Simulation summary

GdK₃Br₆(110) slab (C2, monoclinic) | r2SCAN+rVV10 | surface energy: 0.20 J m⁻²
PbLiI₃(0001) slab (P3̄, trigonal) | DFT-r2SCAN | ionization potential (IP): 6.69 eV
CoIr3 (I4/mmm), dilute Sc solute | DFT-r2SCAN | scandium heat of solution: -2.02 eV | scandium solution energy E_sol at saturation: 1.10 eV | Sc solute misfit volume ΔV: 6.3 Å^3
Ti₃Zn₂O₈ (P4₃32, cubic), element: O | r2SCAN-L | average ¹⁷O isotropic shielding: -177 ppm | spread in oxygen-17 nuclear shielding constants among sites: 165 ppm
TiNb2C2 (R-3m), (01-15) surface, slab: large | DFT-r2SCAN | O adsorption energy (r2SCAN): -3.234 eV
TcNb₂ (I4/mmm, tetragonal) | DFT-r2SCAN | net magnetic moment μ: 0.00 μB/atom
RhTa(101) slab (P4/mmm, tetragonal), sites: 1 | RPA, on RPBE's structures | RPA adsorption energy of H: -0.78 eV
Al2GeS (I-42d) | DFT-HSE06 | mean atomic volume: 21.9 Å^3/atom
Al₂CO (R3̄m, rhombohedral), point defect Sᵢ | r2SCAN, against HSE06's band edges | acceptor energy level E_A measured from the top of the valence band: 1.10 eV | trap depth of the deepest defect level, relative to the nearest band edge: 0.66 eV
CsCuS4 (P212121) | DD-r2SCANH with spin-orbit coupling | calculated electronic band gap: 3.34 eV
Cu₂Pd (P3̄m1, trigonal) | DFT-r2SCAN | bulk elastic modulus: 170 GPa
Ca4Zn3Si (Pmm2) | DFT-PBEsol | bulk elastic modulus: 40 GPa
SrTiP₂O₈ (C2/c, monoclinic) | DFT-r2SCAN | ΔH_f: -2.96 eV atom⁻¹
Nb₂N₃ (Pnma, orthorhombic), Zn at infinite dilution | DFT-r2SCAN | zinc heat of solution: 1.66 eV | zinc solution energy E_sol at saturation: 2.04 eV | Zn solute misfit volume ΔV: -0.1 Å^3
Sn₂Ni₅Li₅O₁₂ (C2, monoclinic) | DFT-HSE06 | net magnetic moment μ: 0.00 μB/atom
In₈FeCd₇Cs₈F₄₈ (Cm, monoclinic) | DFT-r2SCAN | bulk elastic modulus: 35 GPa
Y₂B₄C (Pbam, orthorhombic) | DFT-r2SCAN | ΔH_f: -0.56 eV atom⁻¹
SrIr4Bi12 (Im-3), (100) surface | r2SCAN+rVV10 | surface energy: 0.80 J m⁻²
Al₃ZnTi₂ (Cmmm, orthorhombic) | DFT-r2SCAN | bulk elastic modulus: 117 GPa
Sn₂La₄O (I4/mmm, tetragonal) | r2SCAN+rVV10 | crystallographic density D_x: 6.48 g/cm3 | E_compound − E_competing phases: 40 meV/atom | cohesive energy (E_coh): 5.32 eV atom⁻¹ | total density of states (TDOS) at E_F: 0.49 per eV per atom
DyH₂I(0001) slab (R3̄m, rhombohedral) | r2SCAN+rVV10 (remark: 4f levels left out) | semi-local DFT electron affinity (EA): 3.28 eV | depth of the valence band maximum below the vacuum level in semilocal DFT: 5.15 eV
Mo₈Sc₇MnBa₁₆O₄₈ (Fm3̄m, cubic) | r2SCAN+U | net magnetic moment μ: 0.15 μB/atom
Cu8CdBe15Ga8Te32 (P-4) | HSEsol | calculated electronic band gap: 1.63 eV
kesterite SnZnAg₂Te₄ | DFT-HSE06 | ΔH_f: -0.34 eV atom⁻¹
InGaAl2O6 (Cm) | DD-r2SCANH with spin-orbit coupling | calculated electronic band gap: 6.12 eV
GaZnDy (P6₃/mmc, hexagonal) | DFT-r2SCAN (remark: 4f moments left out) | net magnetic moment μ: 0.00 μB/atom
TlAgTe (Pnma), (100) surface | DFT-r2SCAN (remark: perhaps lowered by a distortion) | surface energy: 0.32 J m⁻²
scheelite-type VYO₄, point defect v_O⁰ | DFT-r2SCAN | total magnetic moment difference (cell with one vacancy minus perfect cell): 2 Bohr magnetons
CaHfP₂O₈ (C2/m, monoclinic) | DFT-r2SCAN | ΔH_f: -3.05 eV atom⁻¹
SnZn₁₂Ge₅O₂₄ (P1, triclinic) | r2SCANh | mean atomic volume: 13.4 Å^3/atom
Ruddlesden–Popper Ta₂SrK₂O₇ | DFT-r2SCAN | bulk elastic modulus: 111 GPa
La3Pt4Zn4 (Immm) | r2SCAN+rVV10 | ΔH_f: -0.94 eV atom⁻¹